First-principles data

## originally bare, Si–O–Si-bridged α-quartz SiO2(0001) to which HF has been added at 3.5 per nm², recoil ejection of SiF(OH) from the surface, SiF(OH) given 19.79 eV along the outward surface normal as one unit, bound by 2 Si-O bonds, Si 2.08 Å beneath the top atom, 1.44 nm² cell, T = 0 K, one MD run, leaving fragment counted as the kicked atoms and any ligands that stayed on them, without those that detached
r2SCAN molecular dynamics results
greatest force pulling the departing fragment back: 9.54 eV/Å
rise of the departing fragment at the greatest force: 0.93 Å